Simulation summary

1. B19 MoIr: DFT-PBEsol (remark: not checked against measurements) electron-phonon coupling strength λ 0.466, transport electron-phonon coupling constant λ$_{tr}$ along a 0.469, electron–phonon transport coupling parameter λ$_{tr}$ for current along b 0.498, transport electron-phonon coupling constant λ$_{tr}$ along c 0.403, logarithmically averaged phonon energy ħω_log 20.9 meV
2. NbAu2 [P6/mmm]: r2SCAN+SOC (remark: not checked against measurements; the phonons aren't converged; the lattice has imaginary phonons at 295 K in one or more functionals) electron-phonon coupling strength λ 0.488, transport electron-phonon coupling constant λ$_{tr}$ along a 0.237, transport electron-phonon coupling constant λ$_{tr}$ along c 1.73, logarithmically averaged phonon energy ħω_log 8.74 meV
3. orthorhombic NbPd$_{2}$ [Immm]: DFT-PBEsol (remark: not checked against measurements) electron-phonon coupling strength λ 0.358, transport electron-phonon coupling constant λ$_{tr}$ along a 0.443, electron–phonon transport coupling parameter λ$_{tr}$ for current along b 0.329, transport electron-phonon coupling constant λ$_{tr}$ along c 0.344, logarithmically averaged phonon energy ħω_log 17.1 meV
4. L21 Pd$_{2}$ScAl: DFT-r2SCAN (remark: not checked against measurements; the phonons aren't converged; the lattice has imaginary phonons at 295 K in one or more functionals) electron-phonon coupling strength λ 0.561, transport EPC constant λ$_{tr}$ 0.750, logarithmically averaged phonon energy ħω_log 8.62 meV
5. Pd5AgP [P4/mmm]: RPBE (remark: not checked against measurements) electron-phonon coupling strength λ 0.210, transport electron-phonon coupling constant λ$_{tr}$ along a 0.211, transport electron-phonon coupling constant λ$_{tr}$ along c 0.224, logarithmically averaged phonon energy ħω_log 13.3 meV
6. gamma-titanium aluminide [P4/mmm]: RPBE (remark: not checked against measurements) electron-phonon coupling strength λ 0.395, transport electron-phonon coupling constant λ$_{tr}$ along a 0.383, transport electron-phonon coupling constant λ$_{tr}$ along c 0.646, logarithmically averaged phonon energy ħω_log 20.9 meV
7. Cr3Si-type trimolybdenum silicide: r2SCAN+SOC (remark: not checked against measurements) electron-phonon coupling strength λ 0.431, transport EPC constant λ$_{tr}$ 0.413, logarithmically averaged phonon energy ħω_log 25.1 meV
8. Heusler Rh$_{2}$CuSn [Fm-3m]: DFT-PBEsol (remark: not checked against measurements) electron-phonon coupling strength λ 0.0983, transport EPC constant λ$_{tr}$ 0.107, logarithmically averaged phonon energy ħω_log 12.9 meV
9. tetragonal LuNi$_{2}$Si$_{2}$ [I4/mmm]: DFT-r2SCAN (remark: not checked against measurements) electron-phonon coupling strength λ 0.410, transport electron-phonon coupling constant λ$_{tr}$ along a 0.460, transport electron-phonon coupling constant λ$_{tr}$ along c 0.457, logarithmically averaged phonon energy ħω_log 20.2 meV
10. tetragonal Sc$_{3}$MgRu$_{2}$ [P4/mmm]: r2SCAN+SOC (remark: not checked against measurements) electron-phonon coupling strength λ 0.243, transport electron-phonon coupling constant λ$_{tr}$ along a 0.235, transport electron-phonon coupling constant λ$_{tr}$ along c 0.236, logarithmically averaged phonon energy ħω_log 18.4 meV
11. hexagonal LiPt [P-6m2]: RPBE (remark: not checked against measurements) electron-phonon coupling strength λ 0.207, transport electron-phonon coupling constant λ$_{tr}$ along a 0.204, transport electron-phonon coupling constant λ$_{tr}$ along c 0.118, logarithmically averaged phonon energy ħω_log 14.3 meV
12. D022 VNi$_{3}$: DFT-r2SCAN (remark: not checked against measurements) electron-phonon coupling strength λ 0.189, transport electron-phonon coupling constant λ$_{tr}$ along a 0.205, transport electron-phonon coupling constant λ$_{tr}$ along c 0.188, logarithmically averaged phonon energy ħω_log 24.9 meV